Computed values

When CaFe4Ga2 (space group P42/mnm) is calculated with DFT (r2SCAN), the atomic volume is 15.6 Å³/atom.

We ran r2SCAN+rVV10 on AgHfIrS4 (space group #74) and found that its atomic volume is 19.8 Å³/atom.